Within r²SCAN, an O atom (bonded to 3 In and 1 Ga; 2.77 Å from the defect) at interstitial H (charge +1; as a hydroxyl; nearest metals Ga at 2.3 Å, Ga at 2.6 Å, In at 2.8 Å, In at 3.1 Å and In at 3.1 Å) in InGaZnO$_4$ (amorphous, quench rate = 3 K/ps) (remark: such values missed their lab check; a learned potential made the glass) is found to have a quadrupole coupling C_Q of ¹⁷O of -2.17 MHz and a field-gradient asymmetry η of 0.24. The reaction O-H* + MoCl5 → O-MoCl4* + HCl at a full inhibitor layer of bis(dimethylamino)dimethylsilane (bound by SiMe2(NMe2)2 + H* → SiC4H12N* + C2H7N; 0.7 per nm²) on methylated amorphous SiO2 (a model of SiOCH), with 2.8 Si-CH3 and 1.4 OH per nm² (1.45 nm² cell) was studied in optB88-vdW//r²SCAN+rVV10 (remark: not checked against measurements; its electronic state is in doubt; one patch of a glass that a learned potential made; the slab may have a lower form), where its transition-state energy (relative to the separated reactants) equals 1.34 eV and its shift of the transition-state energy by the inhibitor (inhibited less uninhibited surface, each at its best site) equals 1.60 eV.